MS-PBEl run on Ti2VSiC4 (#156), -0.5% [11-20] uniaxial strain finished: calculated band gap = 0.00 eV
PBEsol run on AlZnCu6 (#187) finished: bulk modulus = 153 GPa